Simulation summary

According to GLLB-SC, MgGa2SeSTe2 (space group P1) has a directional harmonic mean hole mass ⟨1/m_h*⟩⁻¹ of 0.839 m_0.
According to LAK, ordered In0.75Al0.25Sb0.25As0.75 (space group Amm2, no. 38) has a directional harmonic mean hole mass ⟨1/m_h*⟩⁻¹ of 0.133 m_0.
According to rVV10, Sn2TeS6 (space group P-31m, no. 162) has a directional harmonic mean hole mass ⟨1/m_h*⟩⁻¹ of 0.780 m_0, a G_H of 17.97 GPa, a Young's modulus (Voigt–Reuss–Hill average) of 45.85 GPa, an elastic stiffness constant C11 of 100.6 GPa and an elastic stiffness constant C12 of 33.65 GPa.
According to r2SCAN+D3(BJ), an ultrathin sheet of In2S3 (space group Cm, no. 8) (3-layer stack) (remark: doubtful) has a directional harmonic mean hole mass ⟨1/m_h*⟩⁻¹ of 2.744 m_0.
At the HSE06 level, BaTa2Se3S3 (space group Cm) (remark: doubtful) shows a directional harmonic mean hole mass ⟨1/m_h*⟩⁻¹ of 0.825 m_0.
According to r2SCAN+D3(BJ), a sheet of MgBrAt (space group C2/m) (1 layer) (remark: doubtful) has a directional harmonic mean hole mass ⟨1/m_h*⟩⁻¹ of 0.436 m_0.
According to LDA+U, CaTi2O5 (space group P-1) (remark: doubtful) has a directional harmonic mean hole mass ⟨1/m_h*⟩⁻¹ of 5.789 m_0.
At the rVV10 level, an ultrathin sheet of C3NH5Br (space group P-1, no. 2) (1 monolayer) shows a directional harmonic mean hole mass ⟨1/m_h*⟩⁻¹ of 3.518 m_0.
According to r2SCAN+D3(BJ), Hf2PtS3Se3 (space group Cm, no. 8) has a directional harmonic mean hole mass ⟨1/m_h*⟩⁻¹ of 0.422 m_0.
According to PBEsol, Ga2GeSe (space group I-42d, no. 122) has a directional harmonic mean hole mass ⟨1/m_h*⟩⁻¹ of 0.062 m_0, a G_H of 31.42 GPa, a Young's modulus (Voigt–Reuss–Hill average) of 80.01 GPa, an elastic stiffness constant C11 of 86.04 GPa, an elastic stiffness constant C12 of 46.68 GPa and an elastic stiffness constant C13 of 43.47 GPa.
According to r²SCAN, PbTaNbV2O11 (space group R3m, no. 160) has a directional harmonic mean hole mass ⟨1/m_h*⟩⁻¹ of 2.049 m_0 and a median photon energy hν for optical transitions of 6.279 eV.
According to r²SCAN, ordered Ag3TeSe3Br0.5Cl0.5 (space group R3m, no. 160) has a directional harmonic mean hole mass ⟨1/m_h*⟩⁻¹ of 0.780 m_0 and a ΔE_mix vs. R3m Ag3TeSe3Br and R3m Ag3TeSe3Cl of -0.125 meV per atom.
At the PBEsol level, ordered LiBSe0.5S1.5 (space group C2, no. 5) shows a directional harmonic mean hole mass ⟨1/m_h*⟩⁻¹ of 0.446 m_0, a G_H of 35.02 GPa, a Young's modulus (Voigt–Reuss–Hill average) of 89.72 GPa, a highest Γ-point phonon frequency of the simulation cell of 687.5 cm-1, a ΔE_mix vs. I-42d LiBSe2 and I-42d LiBS2 of 1.662 meV per atom and a ν_H of 0.281.
According to r2SCAN+SOC, CdZn2STe2 (space group Imm2, no. 44) has a directional harmonic mean hole mass ⟨1/m_h*⟩⁻¹ of 0.220 m_0.
According to r²SCAN, Rb2SnBr5Cl (space group I4mm, no. 107) (remark: doubtful) has a directional harmonic mean hole mass ⟨1/m_h*⟩⁻¹ of 1.154 m_0.
At the LAK level, YNbN2O (space group Pmc21, no. 26) (remark: doubtful) shows a directional harmonic mean hole mass ⟨1/m_h*⟩⁻¹ of 1.535 m_0.